RPBE//rev-vdW-DF2 gives the reaction MoH2Cp2* → MoH2(cyclo[CCHCHCHCH])(Cp)* + H* on Mo(110) precovered with 11.4 O per nm² (1.75 nm² of surface per periodic cell) (remark: the layer has a lower arrangement that the search missed; the barrier may be far too high, as the path may not begin at the reactant's lowest pose; the layer rearranges into a higher form than its reference, and a lower one may exist; the reactant is unbound in this method, so this means little) an activation energy from the adsorbed reactant of 1.05 eV. rev-vdW-DF2 predicts that the reaction CHNH* → CH* + NH* on Si/Ti-terminated C54-TiSi2(131) (axes a < b < c) (remark: this method missed its lab check) has an activation energy from the adsorbed reactant of 1.16 eV. rev-vdW-DF2 predicts that the reaction Ru(C2H5)Cp(CO)2* → Ru(cyclo[CCHCHCHCH])(C2H5)(CO)2* + H* on Ru(0001) precovered with 7.5 H per nm² (1.59 nm² of surface per periodic cell) (remark: this method missed its lab check on clean surfaces' barriers) has an activation energy from the adsorbed reactant of 0.20 eV, an apparent activation energy relative to the gas-phase reactant of -2.40 eV and a transition-state energy relative to that on the clean surface, both referenced to the gas phase of 0.22 eV. rev-vdW-DF2 gives splitting of chemisorbed SiClN(CH₃)₂ into adsorbed SiN(CH₃)₂ and a chlorine adatom on Si-terminated Mo₅Si₃(110) (remark: this method missed its lab check) an activation energy from the adsorbed reactant of 0.51 eV. RPBE//rev-vdW-DF2 gives the reaction cyclo[CH(SiCl3)CHCHCHCH]* → (Cp)* + SiCl3* on Ni/Si-terminated NiSi(010) (axes b < a < c) an activation energy from the adsorbed reactant of 2.00 eV and an apparent activation energy relative to the gas-phase reactant of 1.22 eV. rev-vdW-DF2 predicts that cyclo[CH₂CH₂CH₂CH₂CHCH]* → cyclo[CH₂CH₂CH₂CHCHCH]* + H* on Ir(111) (remark: this method missed its lab check) has an activation energy from the adsorbed reactant of 0.34 eV and an apparent activation energy relative to the gas-phase reactant of -1.03 eV. r2SCAN+rVV10//rev-vdW-DF2 gives cyclo[C(CCHO)CCHCHCH]* → cyclo[C(CCO)CCHCHCH]* + H* on Rh(211) (remark: the same calculation in rev-vdW-DF2 missed its lab check; the slab's lower magnetic state isn't used) an activation energy from the adsorbed reactant of 0.71 eV. r2SCAN+rVV10//rev-vdW-DF2 predicts that loss of a C atom from CCN* to the Al-terminated Al₃Ta(110) surface, leaving CN* + C* (remark: the same calculation in rev-vdW-DF2 missed its lab check; the saddle has no imaginary mode on a rigid slab; the barrier may be too low, as DFT didn't follow the whole path) has an activation energy from the adsorbed reactant of 2.15 eV.